Within HSE06, Mg4Al7Ge (C2) (far pair) (remark: doubtful: it includes the strain energy of another functional's geometry) is found to have a pair interaction energy (negative = attractive) of -0.100 eV.
Within r2SCAN+SOC, triclinic ordered Ga<sub>3.5</sub>Al<sub>3.5</sub>O<sub>6</sub>F (P-1, no. 2) (close pair) (remark: doubtful: it includes the strain energy of another functional's geometry) is found to have a pair interaction energy (negative = attractive) of -0.125 eV.